r2SCAN+rVV10 gives AuSeBr in Pnma a modulus of rigidity (G) of 12.5 GPa, a Young's modulus of elasticity of 33.0 GPa, a transverse contraction ratio of 0.32, a crystal density of 7.62 g cm⁻³, an inverse volume compressibility of 29.9 GPa and a Ranganathan–Ostoja-Starzewski anisotropy index of 0.39.

r2SCAN+U+rVV10 predicts that PbMn2Br6 in C2/m has an electron effective mass along the c axis of 0.36 m₀, an effective electron mass in the b direction of 1.3 m₀ and an electron effective mass m* parallel to the reciprocal axis a* of 30 m₀.

r2SCAN shifted to the HSE06 gap predicts that Na2GaBSe4 in I-4 has a direct absorption onset at α = 1 μm⁻¹ of 3.28 eV, a calculated offset of the absorption onset above the band gap of 0.17 eV, a direct absorption onset at α = 10 μm⁻¹ of 4.00 eV, a direct contribution to the absorption coefficient at 589 nm of 0.00 per μm and an ideal solar cell efficiency for a 0.5 μm thick absorber with direct absorption only of 2.3 %.

HSE06 hybrid DFT predicts that MnNbVSe4 in Cm has a calculated bandgap of 0.54 eV.

r2SCAN+rVV10 gives Ag2CdSnSe3S in Cm a Bader partial charge averaged over Ag sites of 0.35 e, a Bader partial charge averaged over Cd sites of 0.85 e, a Bader partial charge averaged over Sn sites of 1.35 e, a Bader partial charge averaged over Se sites of -0.69 e and a Bader partial charge averaged over S sites of -0.84 e.

r2SCAN meta-GGA predicts that ordered Sr2NBr0.5Cl0.5 in P2/m has a Bader partial charge averaged over Sr sites of 1.44 e, a Bader partial charge averaged over N sites of -2.02 e, a Bader partial charge averaged over Br sites of -0.84 e and a Bader partial charge averaged over Cl sites of -0.87 e.

r2SCAN+U+rVV10 gives FeOF3 in P-1 a second-order elastic constant C45 of -0.2 GPa, a second-order elastic constant C46 of 0.0 GPa and a second-order elastic constant C56 of -0.5 GPa.

r2SCAN meta-GGA predicts that Au6ZnIn in P4/mmm has a 400–700 nm absorption cross section per volume of a sphere in water in the small-particle limit of 24 μm²/μm³ and a 700–1350 nm absorption cross section per volume of a sphere in water in the small-particle limit of 2.5 μm²/μm³.

r2SCAN meta-GGA predicts that MgSn(PO4)2 in C2/m has a second-order elastic constant C46 of 10.2 GPa.

r2SCAN meta-GGA gives Sr2BiTaO6 in C2/m a density of states effective mass for electrons of 0.57 m₀, an effective density of states in the conduction band at 300 K of 1.1e+19 cm⁻³, a gap to the next-higher conduction band of 0.33 eV, a hole eff. mass of 0.54 m₀, a hole DOS mass mdh of 0.94 m₀ and a 300 K effective density of valence-band states NV of 2.3e+19 cm⁻³.

r2SCAN meta-GGA predicts that Sc4CSeS2 in P2/m has a mean atoms-in-molecules (AIM) basin volume for Sc of 10.4 Å³, a mean atoms-in-molecules (AIM) basin volume for C of 19.5 Å³, a mean atoms-in-molecules (AIM) basin volume for Se of 26.1 Å³ and a mean atoms-in-molecules (AIM) basin volume for S of 25.1 Å³.

r2SCAN meta-GGA predicts that Cu6GeTaS8 in P6_3mc has a magnitude of the Ta quadrupole coupling constant of 89.2 MHz and a highest-frequency Ta NQR line of 19.1 MHz.

r2SCAN+U predicts that FeOF in I4_1/a has a net spin moment of 0.00 μB/atom.

r2SCAN+rVV10 predicts that NaCaTaS4 in P2_1/m has a mean atomic volume of 24.5 Å^3/atom.

r2SCAN meta-GGA gives K2Ca6Si4O15 in P2/c a K 3p PDOS per atom integrated over occupied states of 6.0, a DOS-weighted average of E − E_VBM over occupied K 3p states of -11.48 eV, a Si 3p PDOS per atom integrated over occupied states of 0.9, a DOS-weighted average of E − E_VBM over occupied Si 3p states of -3.40 eV, an O 2p PDOS per atom integrated over occupied states of 5.3 and a DOS-weighted average of E − E_VBM over occupied O 2p states of -1.88 eV.

r2SCAN meta-GGA gives Ti2NbCu in P4/mmm a calculated bandgap of 0.00 eV.